First-principles data

Within DD-PBE0 on HSE06 geometries, Cl on O's site next to Y on Zr's site in monoclinic ZrO2 (P21/c) (charge -1, spin 1/2, on the O site with 3 Zr at a mean 2.09 Å, about C1 symmetry, nucleus: Zr with 7 O at 2.06 to 2.29 Å, 5.56 Å from the atom with the most spin) (remark: not checked against measurements) is found to have a C$_{Q}$(⁹¹Zr) of -25.7 MHz.
The scandium-yttrium pair (ScHf–YZr) in ordered Hf$_{0.5}$Zr$_{0.5}$O$_{2}$ (#7) (polar orthorhombic phase, Hf and Zr in alternate (001) planes, charge -1, spin 1/2, about C1 symmetry, nucleus: Zr with 7 O at 1.99 to 2.27 Å, 3.13 Å from the atom with the most spin) was studied in DD-PBE0 on HSE06 geometries (remark: this charge is never the stable one), where its C$_{Q}$(⁹¹Zr) equals 29.7 MHz and its N↑ − N↓ in the atom's Voronoi cell equals -0.005 electrons.